compound & system & theory & remark & result \\
\hline
cyclo[C(CHO)CHCHCHCH]* + O* → cyclo[C(CO)CHCHCHCH]* + OH* on Ir(100) & - & rev-vdW-DF2 & - & C-H distance in the transition state (breaking bond) 1.43 Å; H-O distance in the transition state (forming bond) 1.19 Å; magnitude of the transition state's imaginary frequency (rigid slab) 1330 cm-1; net Bader charge on the adsorbate in the transition state -1.07 e; zero-point correction to the forward barrier -0.13 eV \\
decomposition of surface-bound CH3CH2I to surface-bound CH3CHI and H on Ru(0001) with 9.8 coadsorbed CO per nm² & supercell area of 1.02 nm² & rev-vdW-DF2 & further bonds break past the saddle & C-H distance in the transition state (breaking bond) 1.63 Å; magnitude of the transition state's imaginary frequency (rigid slab) 828 cm-1; net Bader charge on the adsorbate in the transition state 0.29 e; zero-point correction to the forward barrier -0.16 eV \\